Simulation summary

Mg8PSe7 in #8, far pair by PBEsol+SOC → net μ_spin per cell 1.996 Bohr magnetons, largest local spin magnetic moment μ_spin 0.297 Bohr magnetons, maximum absolute local orbital moment 0.002 Bohr magnetons
(110)-oriented MgNbPt2 surface in #123, 10.1 Å film by optB88-vdW → work function 4.6 eV
Ca4GeS5 in #79 by HSE06 hybrid DFT → lattice parameter a 8.968 angstrom, lattice parameter c 5.687 angstrom, volumetric mass density 2.856 g/cm3, average nearest-neighbor distance 2.735 angstrom, average S nearest-neighbor distance 2.733 angstrom
Hg4Tl8TeSeO2 in #12 by DFT (PBEsol) → calculated band-gap energy 0.0 eV
ordered Sr0.5Ca0.5Bi3 in #123, neutral calcium vacancy, 32-atom cell, from the pure elements by HSE06 hybrid DFT (remark: doubtful: it includes the strain energy of another functional's geometry) → E_f 2.0 eV
ordered In0.375Ga0.625P in #42, substitutional zinc impurity at the gallium site (site 1 of 4), 1 in 10 by r2SCAN meta-GGA → substitution energy 0.9 eV
double perovskite Sr2CoNbO6 in #225, substitutional hafnium impurity at the niobium site, 1 in 4 by WC (remark: doubtful: the result may owe much to the strain of another method's geometry) → net μ_spin per cell 0.332 Bohr magnetons, largest local spin magnetic moment μ_spin 0.104 Bohr magnetons
Ca2AlGeAs in #2, substitutional lead impurity at the arsenic site, 1 in 6 by DFT (PBEsol) (remark: doubtful: the moment doesn't fit the electron count, so bands are partly filled on this k-mesh) → net μ_spin per cell 0.817 Bohr magnetons, largest local spin magnetic moment μ_spin 0.143 Bohr magnetons
Zr2WVC4 in R3m by HSE12s → calculated band-gap energy 0.0 eV
Ca3La4, (101) surface slab, about 11 Å thick ({771} on the underlying cubic axes), with Ba for the outermost Ca by SG4 → work function 2.6 eV
V7Rh in #139 by r²SCAN+SOC → density of states within about 0.2 eV of the Fermi energy 0.856 states/eV per atom
Hg2Zn2STe3 in Cm, (010) surface, 10.8 Å film by r²SCAN-L → ionisation energy 5.3 eV